DFT results

Task: estimate the RPBE result for Ti diffusion along the coincidence interface of Ir(111) with Ti-terminated TiN(111) (matched at 16:13 surface cells, rotated by 13.9°, TiN strained by 0.8% and 0.8%) (remark: the same calculation in r2SCAN missed its lab check; an idealized interface; metastable, as the host can rebuild around the defect).
Answer: migration barrier of the pair of substitutional Ti and a vacancy on Ir sites (along [-101]) 2.46 eV and migration barrier of the pair of substitutional Ti and a vacancy on Ir sites (along [1-21]) 2.46 eV

Q: What does HSE06 on r²SCAN geometries give for an O atom (bonded to 3 In and 1 Zn; 2.70 Å from the defect) at an O vacancy holding two H (charge 0; as two H on metals; the missing O was bonded to 3 In and 1 Zn; nearest metals Zn at 1.9 Å, In at 2.1 Å, In at 2.2 Å, In at 2.8 Å and In at 3.0 Å) in amorphous oxide of In and Zn in the atomic ratio 1:1 (remark: such values missed their lab check; a learned potential made the glass)?
A: The quadrupole coupling C_Q of ¹⁷O is -2.51 MHz.

Q: What does harmonic transition-state theory on optB88-vdW//rev-vdW-DF2 give for the reaction CH3OH* → CH3* + OH* on Rh(211) precovered with 1.7 hfac per nm² (1.78 nm² cell, hfac: hexafluoroacetylacetonate) (remark: the same calculation in rev-vdW-DF2 missed its lab check on clean surfaces' barriers; the layer has a lower arrangement that the search missed; the search may have missed a lower arrangement of the layer; any barrier to entering the layer is left out)?
A: The log10 of the reaction probability per collision from the gas (300 °C, if the layer doesn't block it) is -4.7.

Task: estimate the HISS result for interstitial H near the interface of HfO2/SiO2 on Si(001) (2.0 Å into the amorphous HfO2 from interface 3, the second interface of SiO2 with HfO2, bonded to 1 O at charge +1, bonded to 2 Hf at charge -1, Fermi level at the VBM of Si, against H2 molecules) (remark: one site in one model; its depth differs with its charge; not checked against measurements).
Answer: formation energy (charge -1) 0.95 eV

Task: estimate the LAK on r²SCAN geometries result for CdTe (F-43m) with Al replacing 6.25% of the Cd atoms (9.0×10²⁰ cm⁻³) (periodic array of neutral dopants, at the undoped r2SCAN+rVV10 lattice, no spin-orbit coupling) (remark: not checked against measurements).
Answer: dopant scattering potential for electrons (rms matrix element times cell volume, between states 0.96 Å⁻¹ apart and 1.06 eV from the band edge) 45 eV Å³

Q: What does r²SCAN+rVV10 give for initially bare β-Si3N4(10-10), after replacing 0.8 N per nm² by 3 Br each (1.32 nm² cell) (remark: a rebuilt layer, which a real surface needn't reach)?
A: The number of broken back bonds in the cell is 3.

Q: What does HSE06 on r²SCAN geometries give for an O atom (bonded to 3 Ga; 3.65 Å from the defect) at interstitial H (charge +1; as a hydroxyl; nearest metals Zn at 2.3 Å, Ga at 2.3 Å, Zn at 2.4 Å, Ga at 2.6 Å and Ga at 2.6 Å) in amorphous oxide of Ga and Zn in the atomic ratio 1:1 (remark: such values missed their lab check; a learned potential made the glass)?
A: The quadrupole coupling C_Q of ¹⁷O is 6.28 MHz.

Task: estimate the PBEsol on r²SCAN+rVV10 geometries result for (001)-oriented polar orthorhombic Hf₀.₅Zr₀.₅O₂ (space group Pca2_1) between short-circuited (110)-oriented molybdenum electrodes (8 cation planes thick, ordered alloy, bcc Mo strained to fit the film, abrupt single-domain model, polarization counted from cubic fluorite, polarized from bottom to top, with one added H atom between cation planes 5 and 6 from the bottom, one per 79 Å², neutral cell) (remark: not checked against measurements; includes a change in the film far from the defect).
Answer: formation energy of the added H (relative to H2 at 0 K, uncorrected) 1.02 eV

Q: What does LAK ΔSCF on r²SCAN geometries give for a Ti atom (bonded to 1 O at 2.04 Å, 1 C at 2.07 Å and 4 N at 2.08 to 2.26 Å; bonded to the added C; in the electrode's outer plane) at C on N's site (in the electrode's outer plane) in a stack of TiN(001)/monoclinic HfO₂(010)/TiN(001) capacitor (remark: atoms' shifts narrowly missed their lab check; one small model of the interface; the stack has a lower, rebuilt form)?
A: The core-level Ti 2p binding-energy shift (relative to the same atom without the defect) is -0.07 eV.

Task: estimate the PBEsol (partly with r²SCAN force constants) + T-matrix and Boltzmann transport result for a substitutional cadmium impurity at the gallium site (Cd_Ga) in beta-Ga₂O₃ (octahedral Ga site, charge -1, no free-carrier scattering, 1e20 defects/cm³) (remark: the same calculation in r2SCAN missed its lab check on dopants that give free carriers; the longest shear waves are probably too slow).
Answer: mean phonon-defect scattering rate from the mass change alone (1 THz) 0.037 ns⁻¹

Task: estimate the ωB97M-V/C-PCM//B3LYP-D4 result for aqueous scission of the Si-Si bond in SiH-Si by HF₂⁻ together with NH₄⁺ at the corner of a 10-atom silicon cage terminated with H, a cluster model of Si (111) (3 further explicit waters, etchant at 1 mol/L, its parts already together, associative path) (remark: this method missed its lab check; no saddle was found, so a constrained structure stands in for it).
Answer: Gibbs energy of the second transition state relative to the separated reactants (Si-Si breaks, 25 °C) 122.8 kJ/mol

Q: What does HSE06 give for Cu on Zn's site in zinc-blende ZnSe (space group F-43m) (in its lowest form at each charge) (remark: not checked against measurements)?
A: The relaxation volume (charge 0) is -3.3 Å³, the slope of the formation energy with tensile biaxial strain in the (001) plane (charge 0, minimum over orientations) is -34 meV/%, the slope of the formation energy with tensile biaxial strain in the (001) plane (charge 0, maximum over orientations) is 33 meV/%, the slope of the formation energy with tensile strain under uniaxial stress along [110] (charge 0, minimum over orientations) is -17 meV/% and the slope of the formation energy with tensile strain under uniaxial stress along [110] (charge 0, maximum over orientations) is 17 meV/%.

Task: estimate the HSE06 on r²SCAN geometries result for a Ga atom (neighbours O at 1.82, 1.84, 1.86 and 1.87 Å; nearest metal Zn at 2.76 Å; 3.96 Å from the defect) at an O vacancy (charge +2; the missing O was bonded to 2 Ga and 1 Zn; nearest metals Zn at 2.2 Å, Ga at 2.4 Å, Ga at 2.9 Å, Zn at 3.3 Å and Ga at 3.3 Å) in amorphous oxide of Ga and Zn in the atomic ratio 5:1 (remark: such values missed their lab check; a learned potential made the glass; includes a lasting rearrangement of the glass).
Answer: quadrupole coupling C_Q of ⁷¹Ga 12.5 MHz and field-gradient asymmetry η 0.30

Task: estimate the HSE06 at r²SCAN's lattice result for Y on Al's site next to interstitial O in alpha-Al2O3 (space group R-3c) (charge 0, C1 symmetry, local vibrational mode: the 2nd highest of 2, mainly a stretch of Al-O) (remark: its lab check passed, but had no case like this; may lie within the host's longitudinal optical band).
Answer: harmonic wavenumber 909 cm-1

Task: estimate the DD-PBE0 on HSE06 geometries result for a vacancy–hydrogen defect pair (V_Ga–Hᵢ) in GaP (charge 0, spin 1, about C3v symmetry, nucleus: P with 1 H at 1.41 Å and 3 Ga at 2.36 Å, 3.94 Å from the atom with the most spin) (remark: the isotropic part lacks core polarization).
Answer: isotropic ³¹P hyperfine coupling a -9.08 MHz and axial ³¹P hyperfine coupling b (A∥ = a + 2b) -1.05 MHz

Q: What does DD-r²SCAN give for Sn on Ga's site next to a vacancy of Ga in zinc-blende GaAs (space group F-43m) (in its lowest form at each charge)?
A: The transition level above valence band (-1/-2) is 0.51 eV, the pressure coefficient of the transition level's height above the valence band (-1/-2) is -5 meV/GPa and the pressure coefficient of the transition level's depth below the conduction band (-1/-2) is 119 meV/GPa.

Q: What does r2SCAN give for In at a Σ = 13 (314̄0)[0001] symmetric tilt GB in hexagonal close-packed Ru (substituting for Ru 2.2 Å from the boundary plane, one solute atom per 0.83 nm²) (remark: this method missed its lab check)?
A: The segregation energy from a substitutional site in bulk Ru (negative if bound) is -0.72 eV.

Task: estimate the r²SCAN+rVV10 result for WS₂ (space group P6₃/mmc) (2H polytype, in tension along [2-1-10], other stresses relaxed).
Answer: strain energy (at 15% tensile strain) 201.1 meV/atom

Task: estimate the r²SCAN+rVV10//rev-vdW-DF2 result for Ni(cyclo[C(CHCH3)CHCHCHCH])(EtCp) adsorbed on Ni/Si-terminated NiSi(010) (axes b < a < c) (remark: the same calculation in rev-vdW-DF2 missed its lab check; an adsorbate's ring lies on the surface, and has nearly left its metal).
Answer: formation energy (against Ni(s), CH4(g) and H2(g)) 13.06 eV

Task: estimate the HSE06 on r²SCAN geometries result for an O atom (bonded to 3 In and 1 Zn at 2.04 to 2.28 Å) in amorphous oxide of In and Zn in the atomic ratio 5:1 (defect-free, quenched sample 7) (remark: such values missed their lab check; a learned potential made the glass; the sign means little, as η is near 1).
Answer: quadrupole coupling C_Q of ¹⁷O -3.56 MHz

Q: What does rev-vdW-DF2//r²SCAN+rVV10 give for WCl₅ on unpassivated InP(110) (coverage 0.68 per nm², intact) (remark: the same calculation in r2SCAN+rVV10 missed its lab check)?
A: The adsorption energy (negative if bound) is -1.83 eV.

Task: estimate the r²SCAN+rVV10 result for the reaction Si-O + HCl → Si-Cl + H-O of one molecule with one Si-O bond in amorphous Al2SiO5 (at one 1.63 Å bond picked as typical, with the attacked Si bonded to 4 O, and the leaving O to 2 Si at an angle of 137° to the bond) (remark: this method missed its lab check on reaction energies; a learned potential made the glass; other bonds change too; the search is unsure in glasses with a metal; includes a lasting rearrangement of the glass).
Answer: reaction energy (from the free gas and the empty glass, negative if favourable) 1.30 eV

Task: estimate the r²SCAN on r²SCAN+rVV10 geometries result for a vacuum-separated Hf₀.₅Zr₀.₅O₂ (111) slab containing 10 cation planes and constructed from the non-centrosymmetric orthorhombic structure (space group Pca2_1) (polar axis c, Hf and Zr in alternate planes, bare) (remark: not checked against measurements; includes the effect of the field from its faces' net charge).
Answer: excess energy per surface area (mean of both faces, relative to the crystal) 1.557 J/m² and energy relative to the bulk monoclinic (P21/c) phase 275.2 meV per cation

Task: estimate the harmonic transition-state theory on optB88-vdW//rev-vdW-DF2 result for MoO₂I₂* dissociation to MoOI₂* + O* on Al/Mo(110) with 14.3 Al atoms/nm² (1.12 nm² cell) (remark: the same calculation in rev-vdW-DF2 missed its lab check on clean surfaces' barriers; it may split as it lands; may be too fast, as any rise to the separated fragments isn't counted).
Answer: log10 of the forward rate constant in s⁻¹ (200 °C) 6.8, log10 of the forward rate constant in s⁻¹ (300 °C) 7.8 and log10 of the forward rate constant in s⁻¹ (400 °C) 8.5

Q: What does HISS give for Cl on O's site in amorphous In-Ga oxide (In:Ga = 1:5) (Fermi level at the conduction band minimum, against ½Cl2 and ½O2) (remark: a learned potential made the glass; not checked against measurements; some of its traps are shallow in r2SCAN, and may ionise in a larger cell)?
A: The standard deviation over sites of the formation energy (charge -1) is 0.64 eV.

Task: estimate the r²SCAN ΔSCF on r²SCAN+rVV10 geometries result for a surface O atom (bonded to 2 Hf, and to Si of the adsorbate; 0.2 Å below the adsorbate-free surface's top heavy atom; one of 2 alike) beside intact adsorbed SiCl4 on bare monoclinic HfO2(001) (coverage 0.95 per nm²) (remark: its lab check passed, but had no case like this; the surface is metastable, as it has a lower form; at best metastable, as a reacted form is lower).
Answer: core-level O 1s binding energy (from the vacuum level of the adsorbate-free surface, calibrated to one measured line) 535.78 eV, core-level O 1s binding-energy shift (relative to the substrate's own line) -0.27 eV, initial-state part of the O 1s shift (relative to the substrate's own line) -0.41 eV and final-state (screening) part of the O 1s shift (relative to the substrate's own line) 0.14 eV

Task: estimate the HSE06+D3(BJ)//r²SCAN+rVV10 result for the Co_4 cluster supported on bare rutile TiO₂(110) (unreacted with the surface) (remark: the same calculation in r2SCAN+rVV10 missed its lab check; another search's cluster is lower in this method; the program warned about an electronic state; depends on the slab's thickness).
Answer: energy of the heaped or upright form less the flat-lying form 0.34 eV

Task: estimate the rev-vdW-DF2//r²SCAN+rVV10 result for the reaction Ge2H5* → GeH2* + GeH3* (decomposition of an adsorbed fragment; the group's GeH3 moves to a surface Si atom that is three or more bonds from its site, and its Ge atom bonds to a surface Ge atom that is two bonds from its site) at the two atoms of one dimer (Si-Ge2H5 and Si-H) on otherwise clean Si₀.₅Ge₀.₅(001)-2×1 with its in-plane lattice constant fixed to that of Si (strain −2.0%) (2.36 nm² cell) (remark: not checked against measurements; a bare dimer is flat rather than buckled in some state; one random arrangement of the alloy; the surface rearranged as it relaxed).
Answer: reaction energy (to the product, at the best site found) -0.54 eV

Q: What does PBEsol give for the band of the C-C stretch of CH bonded to two C (mixed with the C-C stretch of CH bonded to two C and Cu; bend of CH bonded to two C and Cu; one mode per cell) at the reacting site after the step RuCp2 → Ru(C5H5)* + C5H5* on pristine Cu(111) (0.9 nm² cell) (remark: not checked against measurements; the product may have lower forms)?
A: The infrared intensity (per cell, field normal to the surface) is 0.0 km/mol.

Q: What does RPBE give for a single adatom of Zr at a step of type A (square microfacet) on Al(111) (remark: the same calculation in r2SCAN+rVV10 missed its lab check on metal adatoms; the adatom is metastable, as it's lower once it enters or rearranges the surface)?
A: The adsorption energy at the step's foot, from the free atom (negative if bound) is -5.024 eV.

Q: What does harmonic transition-state theory on optB88-vdW//rev-vdW-DF2 give for the reaction AlH(CH3)2* → Al(CH3)2* + H* on Al-terminated θ-CuAl2(001) precovered with 2.2 hfac per nm² (1.83 nm² cell, hfac: hexafluoroacetylacetonate) (remark: the same calculation in rev-vdW-DF2 missed its lab check on clean surfaces' barriers; the layer rearranges into a lower form than its reference; the layer has a lower arrangement that the search missed; counts from the reactant's rearranged layer; the search may have missed a lower arrangement of the layer)?
A: The log10 of the forward rate constant in s⁻¹ (200 °C) is 7.7, the log10 of the forward rate constant in s⁻¹ (300 °C) is 8.7, the log10 of the forward rate constant in s⁻¹ (400 °C) is 9.4 and the log10 of the backward rate constant in s⁻¹ (300 °C, per site at unit coverages) is 11.1.

Task: estimate the r²SCAN+rVV10 on rescaled r²SCAN geometries result for H trapped at a vacancy of Ti in TiTaN2 (space group I41/amd) (H next to 1 N, host N displaced off the lattice sites, including the vacancy's formation, H taken from H2 gas, removed Ti referred to the pure element) (remark: not checked against measurements; the real crystal is probably full of vacancies, unlike this ideal one).
Answer: solution energy (without zero-point energy) 1.97 eV and solution energy (with zero-point energy from r2SCAN) 2.17 eV